DFT-PBEsol predicts that Al at the Pd position (11-fold site) in hexagonal palladium silicide (5.56% Al) has a DOS near E$_F$ (about ±0.4 eV) of 0.191 states/eV per atom.

r²SCAN+SOC predicts that a neutral Zn monovacancy (next to 4 Pt and 4 Zn) in Zn$_5$Pt$_5$La$_2$ [Pmmm] (24-atom cell) has a DOS near E$_F$ (about ±0.4 eV) of 0.437 states/eV per atom.

DFT (r2SCAN) predicts that Ti substituting for Mo (8-fold site) in Nb3WMo2Co7 [R3m] (1 in 8) (remark: doubtful: the average over energy may be far from the value at the Fermi level itself, and can even change the other way) has a DOS near E$_F$ (about ±0.4 eV) of 1.178 states/eV per atom.

r²SCAN+D4 gives AgKFr$_2$F$_6$ [Fm$\bar{3}$m] a DOS near E$_F$ (about ±0.4 eV) of 0.555 states/eV per atom.

DFT (LDA) gives a neutral Nb antisite on the Zr site in a sheet of NbZrHfS$_6$ (36-atom cell) a DOS near E$_F$ (about ±0.4 eV) of 0.380 states/eV per atom.

HSEsol predicts that Ni substituting for Zn (4-fold site) in CaZn3Al [I4mm] (1 in 15) has a DOS near E$_F$ (about ±0.4 eV) of 0.339 states/eV per atom.

DFT (r2SCAN) gives H at the N position (site 4 of 4) in Ti$_4$Hf$_3$N$_7$ [R$\bar{3}$m] (14.3% H) a DOS near E$_F$ (about ±0.4 eV) of 0.382 states/eV per atom.

DFT-PBEsol gives a neutral N interstitial in Cu3Ge [P63/mmc] (24-atom cell) a DOS near E$_F$ (about ±0.4 eV) of 0.291 states/eV per atom.

DFT-PBEsol gives Zr5S8 [R-3m] (remark: doubtful) a DOS near E$_F$ (about ±0.4 eV) of 0.417 states/eV per atom.

hybrid DFT (HSE06) gives cadmium on the aluminum site (Cd_Al) (site 2 of 3) in Al4Pt3MnY2 [C222] (1/12 substitution) a DOS near E$_F$ (about ±0.4 eV) of 0.480 states/eV per atom, a spin polarisation near the Fermi level of -3.42 %, a total spin moment per cell of 11.28 μB and a largest on-site spin moment of 4.140 μB.

r²SCAN+rVV10 predicts that a neutral Zr monovacancy (site 4 of 4) in Sn$_5$Ni$_5$Zr$_4$Sc [R3m] (45-atom cell) has a DOS near E$_F$ (about ±0.4 eV) of 0.548 states/eV per atom.

hybrid DFT (HSE06) predicts that S at the P position (site 1 of 3) in W$_2$P$_3$ [C2/m] (1 in 18) has a DOS near E$_F$ (about ±0.4 eV) of 0.248 states/eV per atom.

v2-sregTM predicts that TaTi$_2$HfN$_4$ [P3m1] has a DOS near E$_F$ (about ±0.4 eV) of 0.374 states/eV per atom.

hybrid DFT (HSE06) predicts that Ag at the Au position in Cu$_4$AuLa [F$\bar{4}$3m] (1 in 4) has a DOS near E$_F$ (about ±0.4 eV) of 0.382 states/eV per atom.

OFR2 predicts that a neutral O monovacancy (site 2 of 3) in Ti$_3$NbO$_8$ [Immm] (36-atom cell) has a DOS near E$_F$ (about ±0.4 eV) of 0.547 states/eV per atom.

DFT-PBEsol gives a neutral Zr monovacancy (15-fold site) in MnZr$_{10}$Sb$_5$ [C2] (32-atom cell) a DOS near E$_F$ (about ±0.4 eV) of 0.888 states/eV per atom, a spin polarisation near the Fermi level of 1.80 %, a total spin moment per cell of 2.43 μB and a largest on-site spin moment of 2.284 μB.

DFT (r2SCAN) gives a neutral Fe vacancy (next to 8 Fe) in Fe6Co [R-3m] (28-atom cell) a DOS near E$_F$ (about ±0.4 eV) of 0.543 states/eV per atom, a spin polarisation near the Fermi level of -45.76 %, a total spin moment per cell of 67.04 μB and a largest on-site spin moment of 2.842 μB.

DFT-PBEsol predicts that CuAuLaCa [F$\bar{4}$3m] has a DOS near E$_F$ (about ±0.4 eV) of 0.667 states/eV per atom.

HISS predicts that Ge at the Co position in HfCo$_2$Si$_2$ [I4/mmm] (1 in 10) has a DOS near E$_F$ (about ±0.4 eV) of 0.289 states/eV per atom.

DFT-PBEsol gives Hf3Zr3Co4Si6 [Amm2] a DOS near E$_F$ (about ±0.4 eV) of 0.749 states/eV per atom.

DFT (r2SCAN) gives a neutral O interstitial in BaCoO3 [R-3m] (30-atom cell) (remark: doubtful: the average over energy may be far from the value at the Fermi level itself, and can even change the other way) a DOS near E$_F$ (about ±0.4 eV) of 0.300 states/eV per atom.

TM predicts that Al$_2$GaPdRh$_2$Hf$_3$ [Cm] has a DOS near E$_F$ (about ±0.4 eV) of 0.470 states/eV per atom.

hybrid DFT (HSE06) gives Sr at the La position in AlCu$_2$LaMg [I$\bar{4}$m2] (1 in 5) a DOS near E$_F$ (about ±0.4 eV) of 0.579 states/eV per atom.

r²SCAN+SOC gives Ga at the Ta position in beta-ditantalum nitride (5.56% Ga) a DOS near E$_F$ (about ±0.4 eV) of 0.324 states/eV per atom.